Compound  Space group  Case  Theory  Remark  Result
CuAu-ordered GaInSb₂  -  neutral lithium at an interstitial site (Liᵢ), 32-atom cell  DFT (LDA)  -  greatest distance moved by any host atom 0.062 Å
rock-salt RbCl  Fm3̄m  (001) slab, 13.1 Å film  vdW-DF-cx  doubtful: it includes the strain energy of another functional's geometry  surface energy σ 0.2 J/m^2